Calculated properties

- clean (0001) surface of ruthenium, reaction Ru(tmm)(CO)3 → Ru(tmm)(CO)3* (between the inhibitors; Ru(tmm)(CO)3 = tricarbonyl(trimethylenemethane)ruthenium) at a full inhibitor layer of pivalic acid (bound by tBuCOOH → C5H9O2* + ½ H2; 3.8 per nm²), less one molecule per cell,, 1.57 nm² cell: r2SCAN+rVV10 (remark: not checked against measurements; the inhibitors move aside, over an unknown barrier; the top may be a constrained point on the way into the layer) transition-state level, with the zero of energy at the separated reactants 0.00 eV, surface reaction barrier starting from the adsorbed state 0.55 eV
- amorphous Al2O3 with 7.2 OH/nm², reaction InMe3 → InMe2* + Me* (InMe3 = trimethylindium), 1.11 nm² cell: rev-vdW-DF2//r2SCAN+rVV10 (remark: r2SCAN+rVV10 missed its lab check on barriers; one patch of a glass that a learned potential made; the slab has a lower form) transition-state level, with the zero of energy at the separated reactants -0.71 eV
- clean (110) surface of molybdenum, reaction TaCl5 → TaCl4* + Cl* at a full inhibitor layer of (dimethylamino)trimethylsilane (bound by SiMe3(NMe2) → SiC5H14N* + ½ H2; 2.0 per nm²), 1.54 nm² cell: r2SCAN+rVV10 (remark: not checked against measurements; the inhibitors move aside, over an unknown barrier; the top may be a constrained point on the way into the layer) transition-state level, with the zero of energy at the separated reactants -0.94 eV
- amorphous SiO2 with 4.1 OH/nm², reaction O-H* + HfCl4 → O-HfCl3* + HCl at a full inhibitor layer of benzotriazole (bound by benzotriazole + OH* → C6H4N3* + H2O; 2.1 per nm²), less one molecule per cell,, 1.45 nm² cell: r2SCAN+rVV10 (remark: not checked against measurements; one patch of a glass that a learned potential made; the reference layer relaxed to a lower form; the slab has a lower form) transition-state level, with the zero of energy at the separated reactants -0.24 eV, surface reaction barrier starting from the adsorbed state 1.21 eV, shift of the transition-state energy by the inhibitor, inhibited less uninhibited surface, each at its best site 0.49 eV, energy of the adsorbed products relative to the separated reactants -0.46 eV, reaction energy to the fully separated products, referenced to the separated reactants -0.45 eV
- a-Si3N4 slab terminated by NH2 (4.3 nm⁻²) and NH (4.3 nm⁻²), reaction N-H* + MoO2Cl2 → N-MoO2Cl* + HCl at a full inhibitor layer of acetylacetone (enol) (bound by Hacac + NH2* → C5H7O2* + NH3; 3.4 per nm²), less one molecule per cell,, 1.16 nm² cell: rev-vdW-DF2//r2SCAN+rVV10 (remark: not checked against measurements; its edge-sharing tetrahedra may be unusually reactive; one patch of a glass that a learned potential made; the slab has a lower form) transition-state level, with the zero of energy at the separated reactants 0.36 eV, surface reaction barrier starting from the adsorbed state 1.19 eV, energy of the adsorbed products relative to the separated reactants 0.20 eV, reaction energy to the fully separated products, referenced to the separated reactants 0.54 eV
- OH-passivated 4H-SiC(0001) (one Si–OH bond per topmost Si), reaction O-H* + MoOCl4 → O-MoOCl3* + HCl, 0.98 nm² cell: optB88-vdW//r2SCAN+rVV10 (remark: r2SCAN+rVV10 missed its lab check on barriers; a higher saddle may lie on the way; on the hexagonally stacked one of this polytype's two terraces) transition-state level, with the zero of energy at the separated reactants 0.49 eV
- clean (111) surface of copper, reaction HfCp(NMe2)3 → C11H22HfN3* + H* (by C-H scission; HfCp(NMe2)3 = (cyclopentadienyl)tris(dimethylamido)hafnium) at a full inhibitor layer of HCOOH (bound by HCOOH → CHO2* + ½ H2; 6.7 per nm²), 1.48 nm² cell: r2SCAN+rVV10 (remark: not checked against measurements; an unconfirmed saddle; the inhibitors move aside, over an unknown barrier) transition-state level, with the zero of energy at the separated reactants -0.26 eV, surface reaction barrier starting from the adsorbed state 0.68 eV, shift of the transition-state energy by the inhibitor, inhibited less uninhibited surface, each at its best site 0.38 eV
- amorphous HfO2 with 6.7 OH/nm², reaction O-H* + Hf(NMe2)4 → O-Hf(NMe2)3* + HNMe2 (Hf(NMe2)4 = tetrakis(dimethylamido)hafnium) at a full inhibitor layer of butylamine (bound by BuNH2 + OH* → C4H10N* + H2O; 4.2 per nm²), less one molecule per cell,, 1.19 nm² cell: rev-vdW-DF2//r2SCAN+rVV10 (remark: not checked against measurements; from a constrained structure, not a true saddle; one patch of a glass that a learned potential made; the top may be a constrained point on the way into the layer) transition-state level, with the zero of energy at the separated reactants -0.21 eV, shift of the transition-state energy by the inhibitor, inhibited less uninhibited surface, each at its best site 1.46 eV
- bare Co(0001), reaction HfCp(NMe2)3 → Hf(NMe2)3* + C5H5* (HfCp(NMe2)3 = (cyclopentadienyl)tris(dimethylamido)hafnium), 0.84 nm² cell: r2SCAN+rVV10 (remark: this method missed its lab check on barriers; from a constrained structure, not a true saddle) transition-state level, with the zero of energy at the separated reactants -0.99 eV
- clean (110) surface of tungsten, reaction AlCl3 → AlCl2* + Cl* at a full inhibitor layer of butanethiol (bound by BuSH → C4H9* + S* + ½ H2; 2.7 per nm²), 1.48 nm² cell: rev-vdW-DF2//r2SCAN+rVV10 (remark: not checked against measurements; an unconfirmed saddle; the inhibitors move aside, over an unknown barrier) transition-state level, with the zero of energy at the separated reactants -1.39 eV, surface reaction barrier starting from the adsorbed state 0.30 eV
- a-SiBCN (8 at.% H, Si28B24N54C8H10 supercell), reaction B-C + H2 → B-H + H-C of one molecule with one B-C bond, lowest found in a search over such bonds: r2SCAN on r2SCAN+rVV10 geometries (remark: barely checked against measurements; the glass is a bond-switching model; this glass's gap and easiest reactions may be those of defects; probably about 0.2 eV too low, to judge by coupled cluster on molecules) relative TS energy ΔETS (w.r.t. the gas-phase reactant and guest-free glass) 0.55 eV
- clean TiN(100) surface, reaction Ru(tmm)(CO)3 → Ru(tmm)(CO)2* + CO* (Ru(tmm)(CO)3 = tricarbonyl(trimethylenemethane)ruthenium) at a full inhibitor layer of methanethiol (bound by MeSH → CH3S* + ½ H2; 6.2 per nm²), less one molecule per cell,, 1.78 nm² cell: r2SCAN+rVV10 (remark: not checked against measurements; an unconfirmed saddle; other bonds change too) transition-state level, with the zero of energy at the separated reactants 2.10 eV, surface reaction barrier starting from the adsorbed state 2.46 eV, shift of the transition-state energy by the inhibitor, inhibited less uninhibited surface, each at its best site 2.87 eV
- vitreous TiO2, reaction Ti-O + H2 → Ti-H + H-O of one molecule with one Ti-O bond, at one 2.22 Å bond picked as typical, with the attacked Ti bonded to 6 O, and the leaving O to 4 Ti at angles of 101°, 109° and 141° to the bond: r2SCAN on r2SCAN+rVV10 geometries (remark: barely checked against measurements; a learned potential made the glass; other bonds change too; probably about 0.2 eV too low, to judge by coupled cluster on molecules; the search is unsure in glasses with a metal; reducing the cations instead may be far more favourable; includes a lasting rearrangement of the glass) relative TS energy ΔETS (w.r.t. the gas-phase reactant and guest-free glass) 2.14 eV
- (OH + H)/Si(100)-(2×1) (1 OH and 1 H per dimer, all OH on the same side of the row), reaction O-H* + MoO2Cl2 → O-MoO2Cl* + HCl at a full inhibitor layer of (dimethylamino)trimethylsilane (bound by SiMe3(NMe2) + H* → SiC3H9* + C2H7N; 3.4 per nm²), less one molecule per cell,, 1.18 nm² cell: r2SCAN+rVV10 (remark: not checked against measurements; an unconfirmed saddle) transition-state level, with the zero of energy at the separated reactants 0.07 eV, surface reaction barrier starting from the adsorbed state 0.89 eV, shift of the transition-state energy by the inhibitor, inhibited less uninhibited surface, each at its best site 0.31 eV
- wurtzite-type CoO(0001) surface with a bridging OH coverage of 5.7 nm⁻² (model of the native oxide of Co), reaction O-H* + Ru(EtCp)2 → O-Ru(EtCp)* + EtCpH (Ru(EtCp)2 = bis(ethylcyclopentadienyl)ruthenium) at a full inhibitor layer of butanethiol (bound by BuSH + OH* → C4H9S* + H2O; 5.7 per nm²), less one molecule per cell,, 1.40 nm² cell: HSE06-D3(BJ)//r2SCAN+rVV10 (remark: not checked against measurements; a structure isn't fully relaxed; from a constrained structure, not a true saddle) transition-state level, with the zero of energy at the separated reactants 6.42 eV, surface reaction barrier starting from the adsorbed state 7.00 eV, shift of the transition-state energy by the inhibitor, inhibited less uninhibited surface, each at its best site 5.24 eV